First-principles data

Formula & Symmetry & System & Functional & Remark & Result \\
\hline
amorphous In-Ga-Zn-O (In:Ga:Zn = 5:1:6) & - & Zn atom (bonded to 4 O; 3.10 Å from the defect) at an O vacancy holding one H (charge -1; as H on metal; the missing O was bonded to 2 In and 2 Zn; nearest metals Zn at 2.0 Å, In at 2.0 Å, Zn at 2.2 Å, In at 2.4 Å and Zn at 3.1 Å) & r2SCAN & not checked against measurements; a learned potential made the glass; it may ionize in a larger cell; metals trap two of the electrons, and in HSE06 such forms are almost never as stable as charge +1; without the cell's charged background, about 0.2 eV higher per unit of positive charge; with the core hole its sign may differ & initial-state zinc 1s core-electron binding energy minus its mean value in the film without defects -0.20 eV; initial-state chemical shift of the Zn 1s XPS binding energy from the same atom's defect-free value -0.19 eV \\
ScAl & Pm-3m & Ca migration by the vacancy mechanism, on Sc's site, paired with a vacancy of Sc & optB86b-vdW on r2SCAN geometries & not checked against measurements & impurity–vacancy binding energy (positive if attractive) 0.09 eV \\
Ti_Ir substitutional defect in amorphous Ir45Ta55 & - & averaged over sites & r2SCAN & not checked against measurements; a learned potential made the glass; only 2 sites gave a value & site-substitution energy against elemental bulk Ti and Ir 0.44 eV \\
monoclinic O2Zr & P21/c & substitutional carbon on the oxygen site paired with substitutional lanthanum on the zirconium site, charge +3, on the O site with 3 Zr at 2.05 to 2.16 Å, atom: Zr with 6 O at 2.09 to 2.22 Å and 1 C at 2.47 Å, 2.3 Å from the defect & PBEsol ΔSCF on r2SCAN geometries & such values missed their lab check, which had only other elements & E_B(Zr 3d) − E_B(Zr 3d, perfect crystal) 0.49 eV \\
tetragonal (P42/nmc) HfO2 with V on 12.5% of the cation sites and N on 6.25% of the anion sites & - & stress-free, one quasi-random Hf28V4O60N4 cell & HSE06 & not checked against measurements; the tetragonal cell is distorted, and is tetragonal only on average & computed bandgap energy (counting any defect levels) 3.8 eV \\
chlorine-doped GeO2 in the rutile (P42/mnm) structure (Cl on 2.08% of O sites, 1.5×10²¹ Cl atoms per cm³) & - & periodically repeated neutral dopants, lattice constants fixed at the undoped r2SCAN values, no SOC & r2SCAN & the same calculation in HSE06 missed its lab check & Moss–Burstein shift from rigid-band filling of the pure host to the same electron concentration 1.523 eV; optical mass for the same number of electrons added to the frozen bands of the undoped host 0.492 m₀; bare plasma energy for the same number of electrons in the rigid bands of the undoped host 2.05 eV \\
monoclinic HfO2 & - & substitutional titanium on the hafnium site paired with substitutional zirconium on the hafnium site, charge -1, spin 1/2, about C1 symmetry, nucleus: Hf with 7 O at 2.07 to 2.26 Å, 3.41 Å from the atom with the most spin & HSE06 & - & spin-up minus spin-down electron count in the atom's Voronoi cell 0.002 electrons; integrated d spin density inside the atomic PAW sphere 0.002 electrons \\
Ti(NH2)Cp2 adsorbed on N/Ti-terminated TiN(100) & - & - & rev-vdW-DF2 & - & sum of net atomic Bader charges over the adsorbate -0.41 e; ΔΦ_ads at an area of 1.34 nm² per adsorbate -0.07 eV; ω_max of the adsorbate (harmonic) 3426 cm^-1 \\
amorphous indium zinc oxide with an atomic In:Zn ratio of 5:1 & - & In atom (bonded to 5 O and 1 H; to 6 O without the defect; 2.13 Å from the defect) at an O vacancy with one H 3.4 Å away (charge -1; as H on metal; the missing O was bonded to 3 In and 1 Zn; the metals nearest to the vacant site are In at 1.7 Å, In at 2.0 Å, In at 2.4 Å, In at 2.5 Å and Zn at 3.7 Å) & HSE06 on r2SCAN geometries & such values missed their lab check, which had only other elements; a learned potential made the glass; the structure isn't a minimum in HSE06; it may ionize in a larger cell; metals trap two of the electrons, and in HSE06 such forms are almost never as stable as charge +1 & ¹¹⁵In C_Q 265 MHz \\
amorphous gallium zinc oxide with an atomic Ga:Zn ratio of 5:1 & - & O atom (bonded to 1 Ga and 3 Zn; 3.79 Å from the defect) at an O vacancy with one H 3.9 Å away (charge -1; as H on metal; the missing O was bonded to 2 Ga and 2 Zn; the metals nearest to the vacant site are Ga at 1.4 Å, Ga at 1.7 Å, Ga at 2.1 Å, Ga at 3.0 Å and Ga at 3.6 Å) & r2SCAN & not checked against measurements; a learned potential made the glass; metals trap two of the electrons; without the cell's charged background, about 0.2 eV higher per unit of positive charge; with the core hole its sign may differ & initial-state oxygen 1s core-electron binding energy minus its mean value in the film without defects -0.74 eV; initial-state chemical shift of the O 1s XPS binding energy from the same atom's defect-free value -0.28 eV \\
zinc blende AsGa & - & substitutional boron on the gallium site paired with a missing gallium atom, charge 0, spin 3/2, about Cs symmetry, nucleus: As with 3 Ga at 2.45 to 2.46 Å, 4.33 Å from the atom with the most spin & HSE06 & the ground state is unsure; rough, as it's sensitive to the k-mesh & arsenic-75 quadrupolar coupling constant C_Q 120 MHz; asymmetry parameter of the electric-field-gradient (EFG) tensor 0.09 \\
HfO4Zr & Pc & substitutional fluorine on the oxygen site paired with substitutional yttrium on the zirconium site, polar orthorhombic phase, Hf and Zr in alternate (001) planes, charge +1, spin 1/2, on the O site with 1 Hf and 2 Zr at a mean 2.11 Å, about C1 symmetry, nucleus: Hf with 7 O at 2.09 to 2.24 Å, 2.12 Å from the atom with the most spin & DD-PBE0 on HSE06 geometries & a lower, rearranged state exists & spin-up minus spin-down electron count in the atom's Voronoi cell -0.010 electrons \\